First-principles data

AuOBr (space group P21/c, no. 14) was studied in r2SCAN+rVV10, where its density equals 8.04 g/cc, its E_hull (compound itself excluded from the hull) equals 34 meV per atom and its cohesion energy equals 2.85 eV atom⁻¹. Y2BeN2S (space group R-3m, no. 166) was studied in DFT (r2SCAN), where its V/N equals 17.0 Å^3/atom. Within DFT (r2SCAN), ZrNiGe (space group Pnma, no. 62) is found to have a magnetic moment per atom of 0.00 μB/atom. Within DFT-LDA, GaAlCl4 (space group I41/a, no. 88) is found to have an inverse absorption coefficient α⁻¹ at 30.4 nm from time-dependent density functional theory of 161.8 nm, an inverse absorption coefficient α⁻¹ at 58.4 nm from time-dependent density functional theory of 13.7 nm, a reflectance at a wavelength of 30.4 nm from time-dependent density functional theory of 0.23 %, a reflectance at a wavelength of 58.4 nm from time-dependent density functional theory of 7.0 % and an attenuation length at λ = 30.4 nm normalized to its value at λ = 58.4 nm of 11.8. Within DFT (PBEsol), ThHg2 (space group P6/mmm, no. 191) is found to have a magnetic moment per atom of 0.00 μB/atom. Zr3Os2Pt (space group P-3m1, no. 164) was studied in DFT (r2SCAN), where its magnetic moment per atom equals 0.00 μB/atom. Within DFT (r2SCAN), Tl4ZnB4O9 (space group C2, no. 5) is found to have a magnetic moment per atom of 0.00 μB/atom. Within DFT (PBEsol), AcNbO3 (space group Imma, no. 74) (wavelength: 633, thickness: 200) is found to have a reflectivity difference ΔR between polarisations at λ = 633 nm of 4 points.